Calculated properties

β-Si3N4(0001) with 6.0 NH2 and 6.0 NH per nm², band of the rock of CH3 bonded to N (mixed with the antisymmetric deformation of CH3 bonded to N; the highest in wavenumber of 4 such; one mode per cell) at the reacting site after the step N-H* + SiMe3(NMe2) → N-SiMe2(NMe2)* + CH4, 1.5 nm² cell by rev-vdW-DF2 (remark: such values missed their lab check in r2SCAN+rVV10; the product may have lower forms) → harmonic frequency ω 1251 cm-1
alpha-Al2O3, C-Ca pair (C_Al–Ca_Al), charge 0, C1 symmetry, local vibrational mode: the highest of 3, mainly a stretch of O-C by r2SCAN (remark: its lab check passed, but had no case like this) → harmonic frequency ω 1588 cm-1, vibrational frequency in the harmonic approximation with the defect's C labelled as ¹³C rather than ¹²C 1545 cm-1, harmonic frequency ω with an O atom 1.25 Å away from the defect's C labeled as ¹⁸O instead of ¹⁶O 1567 cm-1
wurtzite GaN in P63mc, vacancy-H pair (V_Ga–H_i), charge -1, C1 but nearly Cs symmetry, local vibrational mode: the highest of 4, mainly a stretch of N-H by HSE06 at r2SCAN's lattice → harmonic frequency ω 3329 cm-1
H-passivated Si(100)-2×1 surface made up of H–Si–Si–H dimers, loss peak (mostly the Si-H stretch of SiH bonded to three Si) in the infrared difference spectrum (after less before, reacting groups only, field normal to the surface, 20 cm-1 line width) of the step Si-H* + HfBr4 → Si-HfBr3* + HBr, cell area 1.2 nm² by r2SCAN+rVV10 (remark: the product may have lower forms) → harmonic frequency ω 2157 cm-1
HfZrO4 in Pc, Sc-H pair (Sc_Hf–H_i), polar orthorhombic phase, Hf and Zr in alternate (001) planes, charge +1, C1 symmetry, local vibrational mode: the highest of 3, mainly a stretch of O-H by RPBE at r2SCAN's lattice → harmonic frequency ω 3417 cm-1
low-cristobalite SiO2(101) (single-silanol coverage: 4.9 nm⁻²), band of the antisymmetric deformation of CH3 bonded to O (4 modes per cell) at the reacting site after the step O-H* + SiPh(OMe)3 → O-SiPh(OMe)2* + MeOH, cell area 1.6 nm² by r2SCAN+rVV10 (remark: such values missed their lab check in r2SCAN+rVV10; the product may have lower forms) → intensity-weighted band centre (harmonic) 1484 cm-1, vibrational wavenumber in the harmonic approximation with hydrogen exchanged for deuterium 1070 cm-1
hydroxylated monoclinic HfO2(-111), with 2.3 terminal OH and 2.3 bridging OH per nm², band of the skeletal bend at W bonded to five F and two O (mixed with the Hf-F stretch of F bonded to Hf and W; the highest in wavenumber of 3 such; one mode per cell) at the reacting site after the step O-H* + WF6 → O-WF5* + HF, 1.3 nm² cell by PBEsol (remark: such values missed their lab check in r2SCAN+rVV10; the product may have lower forms) → harmonic frequency ω 486 cm-1
gaseous TiCl2I⁺, singlet, cation of: dichloroiodotitanium by ωB97X-D3(BJ) → harmonic frequency ω_1 (of 6 modes, lowest first) 88 cm-1, harmonic frequency ω_2 (of 6 modes, lowest first) 103 cm-1, harmonic frequency ω_3 (of 6 modes, lowest first) 120 cm-1, harmonic frequency ω_4 (of 6 modes, lowest first) 353 cm-1, harmonic frequency ω_5 (of 6 modes, lowest first) 532 cm-1, harmonic frequency ω_6 (of 6 modes, lowest first) 582 cm-1
gaseous IrHCl⁻, triplet, anion of: chlorohydridoiridium by ωB97X-D3(BJ) → harmonic frequency ω_1 (of 4 modes, lowest first) 291 cm-1, harmonic frequency ω_2 (of 4 modes, lowest first) 408 cm-1, harmonic frequency ω_3 (of 4 modes, lowest first) 410 cm-1, harmonic frequency ω_4 (of 4 modes, lowest first) 1974 cm-1
4H-SiC, vacancy-H pair (V_C–H_i), 4H polytype, charge 0, Cs symmetry, local vibrational mode: the highest of 2, mainly a stretch of Si-H by HSE06 at r2SCAN's lattice (remark: rough, as the stretch pulls hard on its neighbours) → vibrational wavenumber in the harmonic approximation using a cell with 96 sites and a single k point 1332 cm-1
otherwise H-covered Ge(001)-2×1, with its top layer of Si, band of the scissor of SiH2 bonded to two Ge (one mode per cell) at the reacting site before the step Cl* + H* → HCl(g) (with both atoms from the first of two neighbouring top atoms that aren't dimerised (SiH-Cl and SiH-H); each site atom also has an outer H), cell area 2.6 nm² by rev-vdW-DF2 → harmonic frequency ω 872 cm-1
β-Ga2O3, N-vacancy pair (N_O–V_Ga), charge +4, at a 4-fold site of Ga and a 4-fold site of O, C1 but nearly Cs symmetry, local vibrational mode: the 3rd highest of 3, mostly of atoms other than the defect's N by r2SCAN (remark: its lab check passed, but had no case like this) → harmonic frequency ω 1082 cm-1
clean Ru(0001) surface, band of the symmetric C-H stretch of CH3 bonded to O (one mode per cell) at the reacting site before the step OMe* + H* → MeOH (earlier: MeOH dissociates at a bond to H), cell area 1.0 nm² by r2SCAN+rVV10 (remark: such values missed their lab check in r2SCAN+rVV10) → harmonic frequency ω 2998 cm-1, Morse-corrected vibrational frequency 2867 cm-1, vibrational wavenumber in the harmonic approximation with hydrogen exchanged for deuterium 2143 cm-1
hydroxyl-covered monoclinic ZrO2(-111) with 4.5 bridged OH groups per nm², band of the bend of OH bonded to two Zr (the lower in wavenumber of 2 such; one mode per cell) at the reacting site before the step O-H* + MoO2Cl2 → O-MoO2Cl* + HCl, cell area 1.3 nm² by PBEsol (remark: such values missed their lab check in r2SCAN+rVV10) → harmonic frequency ω 704 cm-1